Within r²SCAN, CaIn2LaPt4 in #187 is found to have a bare plasma frequency ωpl of 4.65 eV, a root mean square (RMS) electron velocity on the Fermi surface of 6.79 ×10⁵ m/s, a figure of merit ρ0λ of 16.4 ×10⁻¹⁶ Ω m², a smallest principal plasma frequency of 4.17 eV, a highest plasma frequency ωp in any direction of 4.87 eV and a ρ × λ (best axis) of 15.3 ×10⁻¹⁶ Ω m².

Within r2SCAN+U, F9Ge3Mo in #9 is found to have a Ge 4s PDOS per atom integrated over occupied states of 1.7, a centre of gravity of the occupied Ge 4s states with respect to the top of the valence band of -4.16 eV, a Ge 4p PDOS per atom integrated over occupied states of 0.9, a centre of gravity of the occupied Ge 4p states with respect to the top of the valence band of -3.78 eV, a Mo 4d PDOS per atom integrated over occupied states of 3.8 and a centre of gravity of the occupied Mo 4d states with respect to the top of the valence band of -2.37 eV.

Within r²SCAN, NpO6Rb6 in #148 is found to have a magnetic moment on the neptunium atom of 1.06 Bohr magnetons and a magnetic moment on the oxygen atom of -0.05 Bohr magnetons.

Within r²SCAN, L21 AlNi2Zr is found to have a lightness in the CIE L*a*b* color space of 73, an a* of -1, a yellowness (b*) of 0.00 and a C* of 1.

Within r²SCAN, Ga3La2Rh2 in #12 is found to have a ratio of absorption cross-section to particle volume for a small sphere suspended in water at wavelengths of 400 to 700 nm of 16 μm²/μm³ and a ratio of absorption cross-section to particle volume for a small sphere suspended in water at wavelengths of 700 to 1350 nm of 5.8 μm²/μm³.

Within r²SCAN, CuMnPd2 in #139 is found to have an interband contribution to ε2 at 0.5 eV of 51, an interband contribution to ε2 at 0.75 eV of 22, an interband contribution to ε2 at 1 eV of 13, an interband contribution to ε2 at 1.25 eV of 18, an interband contribution to ε2 at 1.5 eV of 22 and an interband contribution to ε2 at 2 eV of 32.

Within r²SCAN, Ag2MgSr2 in #15 is found to have an average QTAIM charge of Sr of 1.27 e, an average QTAIM charge of Mg of 0.67 e and an average QTAIM charge of Ag of -1.61 e.

Recoil-free γ-ray resonance absorption by gadolinium-155 in Gd5Ir2 in #15 was studied in r²SCAN, where its average isomer shift relative to the SmPd3 source equals 0.06 mm/s.